When α-AgGaO2 [R-3m] is calculated with r2SCAN, from the elastic constants, the polycrystalline P-wave velocity VP is 5.57 km s⁻¹, the polycrystalline shear wave velocity vs is 2.60 km s⁻¹ and the θD from the elastic constants Cij is 349 K.